| Formula | Symmetry | Case | Method | Result |
|---|---|---|---|---|
| CuTaAl<sub>6</sub> | No. 123 | lattice parameters set to TiTaAl<sub>6</sub> values | MS2 | electronic density of states near the Fermi level (within about 0.2 eV) 0.508 states/eV per atom |
| TaW<sub>2</sub>MoCo<sub>2</sub> | No. 42 | - | r²SCAN+rVV10 | volume per atom 14.1 Å3/atom |